DFT results

[PBE0-D3(BJ)//ωB97X-D3(BJ)] protolytic elimination of HF from Rh(NH₂)₃F₃ + NH₃ to form Rh(NH₂)₄F₂ in the gas phase (remark: the same calculation in ωB97M-V missed its lab check on transition metals' reaction enthalpies; spin-contaminated): ΔH_r(T = 298 K) = -12.6 kJ/mol
[r2SCAN+rVV10] S vacancy with 2 H atoms added near the interface between amorphous HfO₂ and monolayer MoS₂, 1L-MoS₂ side of interface 1, defect-interface separation 1.5 Å (remark: one site in one model; the passivant doesn't stay bonded at the defect; its depth differs with its charge; this method missed its lab check): relaxed O-H bond length, charge +2 = 0.969 Å, O-H stretch harmonic vibrational frequency in the +2 charge state = 3705 cm-1, O-H stretching-mode wavenumber including anharmonicity, charge state +2 = 3535 cm-1, harmonic O-D stretch wavenumber at charge state +2 = 2697 cm-1, anharmonic O-D stretch wavenumber at charge state +2 = 2606 cm-1
[RPBE//rev-vdW-DF2] reaction Zr(CH3)2Cp2* → Zr(cyclo[CCHCHCHCH])(CH3)2(Cp)* + H* on Al-terminated D023-ZrAl3(110) (remark: the reactant is unbound in this method, so this means little): reaction barrier measured from the adsorbed reactant = 1.13 eV
[HSE06 on r2SCAN geometries] amorphous mixed oxide of indium, gallium and zinc in the atomic proportions 1:3:2, O atom (bonded to 1 In and 2 Ga; 2.94 Å from the defect) at interstitial H (charge -1; as H on metal; nearest metals In at 1.8 Å, In at 2.3 Å, Ga at 2.4 Å, Ga at 2.7 Å and Ga at 3.1 Å) (remark: such values missed their lab check; a learned potential made the glass; usually not the lowest form at this charge; includes a lasting rearrangement of the glass): C_Q (e²qQ/h) of ¹⁷O = 5.72 MHz